{"compound": "perovskite BaZrO3", "system": "stress-free, space group I4/mcm, pseudocubic axes a ≤ b ≤ c", "method": "PBEsol on r²SCAN+rVV10 geometries", "remark": "not checked against measurements; its symmetry isn't settled", "mean Z*aa(Ba) [e]": 2.74, "⟨Z*bb⟩ of Ba [e]": 2.74, "average Born effective charge of Ba along the c axis [e]": 2.76, "mean Z*aa(Zr) [e]": 6.10, "⟨Z*bb⟩ of Zr [e]": 6.10, "average Born effective charge of Zr along the c axis [e]": 6.11}